ZrTiV4Ge4 (space group P4/m); MS-PBEl (remark: doubtful: it includes the strain energy of another functional's geometry); energy of mixing from TiV2Ge2 and ZrV2Ge2 in the P4/mbm structure 4.386 meV/atom